Computed values

According to harmonic transition-state theory on r2SCAN+rVV10//rev-vdW-DF2, RuH(PF3)2(a) → RuH(PF3)(a) + PF3(a), RuAl(110), Al/Ru termination (remark: the same calculation in rev-vdW-DF2 missed its lab check on barriers; the slab's lower magnetic state isn't used) has a log₁₀ of the forward rate constant k_f (s⁻¹) at 200 °C of 8.6, a log₁₀ of the forward rate constant k_f (s⁻¹) at 300 °C of 9.3 and a log₁₀ of the forward rate constant k_f (s⁻¹) at 400 °C of 9.8.
At the HSE06 on r2SCAN geometries level, an O atom (bonded to 3 Ga and 1 Zn; 3.02 Å from the defect) at an O vacancy (charge 0; the missing O was bonded to 3 Ga; nearest metals Ga at 1.5 Å, Ga at 1.9 Å, Ga at 2.2 Å, Ga at 3.1 Å and Zn at 3.4 Å) in amorphous Ga-Zn mixed oxide with a molar Ga-to-Zn ratio of 2:1 (remark: such values missed their lab check; a learned potential made the glass; includes a lasting rearrangement of the glass) shows a ¹⁷O quadrupolar coupling constant C_Q of -2.16 MHz.
At the r2SCAN+rVV10 level, the reaction Sr-O + H2 → Sr-H + H-O of one molecule with one Sr-O bond in non-crystalline SrTiO3 (at one 2.55 Å bond picked for a low transition state, with the attacked Sr bonded to 8 O, and the leaving O to 2 Ti and 2 Sr at angles of 99°, 118° and 155° to the bond, before the molecule comes) (remark: a learned potential made the glass) shows a Bader charge on Sr at the site of attack of 1.65 e and a q_Bader(leaving O) of -1.32 e.
According to PBE0-D3(BJ) on r2SCAN+rVV10 geometries, the reaction Si-O + HBr → Si-Br + H-O of one molecule with one Si-O bond in organosilicate glass (SiCOH) with one methyl group to three Si (modelled as Si30C10O55H30) (mean over 3 typical bonds) (remark: barely checked against measurements; the glass is a bond-switching model; probably about 0.2 eV too low, to judge by coupled cluster on molecules; at some sites the attacked bond doesn't fully break; at some sites a higher saddle may lie on the way) has an E_TS (vs. free gas + empty glass) of 1.50 eV and an E_a (from the molecule's lowest state next to the bond) of 1.65 eV.
At the HISS level, W on Hf's site next to interstitial H in HfZrO4 in Pc (net spin 2 μB at charge -1 and 1 μB at charge -2, in a metastable form at charge -2) (remark: the host also self-traps holes; such values missed their lab check) shows a photon energy of vertical emission on hole capture at charge -2, if radiative of 4.21 eV.
At the HSE06 at r2SCAN's lattice level, the hydrogen-calcium pair (H_i–Ca_La) in rhombohedral LaAlO3 (charge 0, C1 symmetry, local vibrational mode: the 2nd highest of 3, a bend or wag of H across its bond to O) shows a harmonic frequency ω of 1117 cm⁻¹.
According to DFT-r2SCAN, a free-standing 0.97 nm diameter [0001] nanowire of Pd2Al3 in P-3m1 (24 atoms per repeat, as Al14Pd10) has an average bond length change upon relaxation from the ideal cut of -1.7 % and a maximum internuclear distance across the wire of 8.5 Å.
According to DFT-r2SCAN, an O atom (bonded to 1 In and 2 Zn; 2.89 Å from the defect) at interstitial H (charge -1; as H on metal; nearest metals In at 1.8 Å, In at 2.0 Å, Ga at 3.2 Å, Zn at 3.3 Å and Ga at 3.5 Å) in a-In–Ga–Zn–O with cation ratio In:Ga:Zn = 3:1:1 (remark: such values missed their lab check; a learned potential made the glass; usually not the lowest form at this charge) has a ¹⁷O quadrupolar coupling constant C_Q of 4.91 MHz and an asymmetry η_Q of the quadrupole coupling tensor of 0.49.
According to DFT-r2SCAN, an N vacancy with added F near the interface of SiO2 on the polar faces of GaN (5.9 Å from the SiO2/N-face GaN(000-1) interface (interface 2), on the GaN side) (remark: one site in one model; not checked against measurements) has a binding energy of F relative to an interstitial F 4.9 Å into the GaN, E_F at the VBM of GaN (positive = bound) of 6.69 eV, an energy to release F into an interstitial site 4.9 Å into GaN, Fermi level mid-gap in GaN of 4.33 eV and an energy gained by moving F from an interstitial site 4.9 Å into GaN to the bound site, E_F at the conduction-band edge of GaN of 2.49 eV.
According to rev-vdW-DF2//r2SCAN+rVV10, MeOH adsorbed on amorphous Si3N4 with 4.3 F and 4.3 NH per nm² (coverage 0.86 per nm², intact) (remark: not checked against measurements; one small patch, and a learned potential made the glass; the surface is metastable, as it has a lower form) has an adsorption energy E_ads (negative = exothermic) of -0.64 eV.
At the DFT-PBEsol level, a kink in the close-packed type-B ledge, whose riser is a triangular microfacet, on the (111) surface of Pt in Fm-3m, cubic (unreconstructed, from vicinal (13 15 7), kink spacing 9.7 Å, terrace width 8.0 Å, averaged over Pt atoms with coordination number 9 (cutoff 3.32 Å)) shows a displacement Δz from the ideal bulk site along the outward normal of the vicinal surface of 0.01 Å, an average relative bond-length change Δd/d_bulk of -1.0 % and an ε_d − E_F (occupied states only) of -2.85 eV.
At the ωB97M-V/SMD//B3LYP-D4 level, oxalic acid cleavage of the Sn-O bond in Sn(OH)3-OSn(OH)3, a cluster model of SnO2, in aqueous solution (plus 3 explicit H2O, etchant conc. 1 M, route beginning with attachment of the incoming group to the metal) (remark: this method missed its lab check; includes the metal's uptake of water; the metal may hold too few waters; forms with a further bridge, which can be much lower, were left out) shows an electronic complexation energy (reactant complex minus separated reactants) of -162.5 kJ/mol, a ΔE‡_el (separated reactants → TS1, Sn-O bond formation) of -159.8 kJ/mol, an electronic energy of the first intermediate (bond intact, new non-water ligand on the metal) relative to the separated reactants of -186.1 kJ/mol, a relative electronic energy of TS2 (Sn–O bond forming, separated reactants = 0) of -176.1 kJ/mol and a ΔE_el of INT2 vs. separated reactants (scissile bond intact, new non-aqua ligand on the metal) of -239.5 kJ/mol.
At the r2SCAN+rVV10 level, the etch reaction CaF2(s) + CH3OH(g) → CaF(OCH3)(g) + HF(g) of crystalline CaF2 in Fm-3m shows a ΔE_overall per atom removed of 5.28 eV.
According to r2SCAN+rVV10, the reaction Si-O + H2S → Si-SH + H-O of one molecule with one Si-O bond in organosilicate glass (SiCOH) with one methyl group to each Si (modelled as Si22C22O33H66) (at one 1.62 Å bond picked as typical, with the attacked Si bonded to 3 O and 1 C, and the leaving O to 2 Si at an angle of 148° to the bond, with the molecule beside it, before it reacts) (remark: the glass is a bond-switching model) has a Bader charge on Si at the site of attack of 3.16 e, a q_Bader(leaving O) of -1.64 e, a Bader charge of the sulfur from the molecule of 0.00 e and a Bader charge on the transferred H atom of 0.02 e.
According to DFT-r2SCAN, heavily silicon-doped BAs (F-43m, 1.1×10²¹ dopant atoms/cm³ on 3.12% of the boron sites) (non-SOC calculation, ordered array of neutral impurities, host at its undoped r2SCAN lattice constants) (remark: the same calculation in HSE06 missed its lab check) has a computed ΔE_g on doping (host-like band edges) of -0.066 eV.
At the LAK on r2SCAN geometries level, Tl-doped Si3Ge (P-4m2, 1.5×10²¹ cm⁻³, 4.17% of Si sites substituted) (ordered alloy, charge-neutral dopants repeated periodically, Si_2Ge_2-coordinated site, cell at the pristine-host r2SCAN lattice, site symmetry mm2 (C2v), spin-orbit omitted) (remark: not checked against measurements; another form is close in energy, and other methods may prefer it) shows a doping shift ΔE_v of the lowest-energy component of the split VB edge of -0.872 eV, a spectral weight of the lowest sublevel of the split valence band edge of 8 %, a doping-induced shift of the second-lowest VBM-derived level of -0.743 eV, a weight of the second-lowest split VBM level in the spectral function of 11 %, a doping-induced shift of the third-lowest split valence band edge level of 0.335 eV and a third-lowest split VB-edge level spectral weight of 40 %.
According to HISS, an interstitial O2 molecule in amorphous In-Ga-Zn oxide (In:Ga:Zn = 1:1:2) (Fermi level at the conduction band minimum, against O2 gas) (remark: a learned potential made the glass; not checked against measurements, and a related check on crystals missed; without dispersion) has a standard deviation among sites neighboring voids of the formation energy of the defect with charge -2 of 0.59 eV.
At the LAK ΔSCF on r2SCAN geometries level, an O atom (neighbours Zn at 1.90 Å (which has 4 O), Zn at 1.92 Å (4 O), Zn at 2.00 Å (3 O), Zn at 2.00 Å (4 O); 2.61 Å from the defect) at an O vacancy (charge 0; the missing O was bonded to 4 Zn; nearest metals Zn at 1.6 Å, Zn at 1.7 Å, Zn at 1.8 Å, Zn at 2.5 Å and In at 3.0 Å) in amorphous In-Zn oxide (In:Zn = 1:5) (remark: not checked against measurements; a learned potential made the glass; it may ionize in a larger cell) shows a XPS chemical shift ΔE_b of the O 1s level relative to its mean in the defect-free film of 0.14 eV.
At the r2SCAN ΔSCF on r2SCAN+rVV10 geometries level, a C atom (bonded to 3 H and N; C-N 1.47 Å; one of 2 alike) of intact adsorbed Zr(NMe2)4 on Si(100)-(2×1) with the dangling bond of every dimer atom saturated by one F (surface coverage 0.85 nm⁻²) (remark: not checked against measurements; at best metastable, as a reacted form is lower) shows a C 1s CLS relative to gas-phase Zr(NMe2)4 reference (C bonded to 3 H and N, mean over 8 atoms) of 0.63 eV, an initial-state part of the C 1s shift (relative to C bonded to 3 H and N in gaseous Zr(NMe2)4, a mean over 8 such atoms) of 2.21 eV and a ΔE_FS(C 1s) relative to C bonded to 3 H and N in gaseous Zr(NMe2)4, averaged over 8 such atoms of -1.58 eV.
According to DFT-r2SCAN, V-for-Ru substitution in amorphous Ru80P20 (site average) (remark: not checked against measurements; a learned potential made the glass) has a substitution energy relative to bulk V and bulk Ru of -1.19 eV.
According to HSE06 ΔSCF on r2SCAN geometries, an O atom (neighbours Ga at 1.87 Å (which has 4 O), Ga at 1.91 Å (4 O), Ga at 2.01 Å (5 O), Zn at 2.37 Å (4 O); 2.94 Å from the defect) at an O vacancy (charge 0; the missing O was bonded to 1 Ga and 2 Zn; nearest metals Ga at 1.5 Å, Zn at 1.5 Å, Zn at 1.9 Å, Ga at 3.0 Å and Zn at 3.3 Å) in amorphous Ga-Zn oxide (Ga:Zn = 1:2) (remark: not checked against measurements; a learned potential made the glass) has a XPS chemical shift ΔE_b of the O 1s level relative to its mean in the defect-free film of 0.67 eV.
According to rev-vdW-DF2, the transition state for N diffusion into Si-terminated TaSi2(10-12) (most weakly bound N adatom at a coverage of 4.9 atoms/nm² (5 per cell), the rest remaining adsorbed, between its most stable surface site and its most stable subsurface site within 2.15 Å of the surface) has a N local-mode frequency, lower of two normal to the migration path, host frozen of 293 cm⁻¹ and a higher frequency of the two N modes orthogonal to the reaction coordinate in a rigid host of 879 cm⁻¹.
At the HSE06 on r2SCAN geometries level, an O atom (neighbours Zn at 2.05 Å (which has 4 O), In at 2.08 Å (5 O), In at 2.12 Å (5 O), In at 2.23 Å (5 O); 4.55 Å from the defect) at an O vacancy holding one H (charge 0; as H on metal; the missing O was bonded to 1 In, 2 Ga and 1 Zn; nearest metals Ga at 1.8 Å, Zn at 2.1 Å, In at 2.3 Å, Ga at 2.4 Å and In at 3.3 Å) in amorphous InGaZnO4 (a-InGaZnO4) (remark: a learned potential made the glass; it may ionize in a larger cell; this form is never the stable one in HSE06) shows a N_s↑ − N_s↓ in the atom's PAW sphere of 0.012 electrons and an on-site p spin magnetisation within the PAW radius of 0.052 electrons.
According to CCSD(T)//ωB97X-D3(BJ), the abstraction reaction WOF4 + SiCl3 → WOF3 + SiCl3F in the gas phase (remark: the same calculation in ωB97M-V missed its lab check on transition metals' reaction enthalpies; strong spin-orbit coupling is left out) has an enthalpy change from reactants to products at 298 K of -108.2 kJ/mol.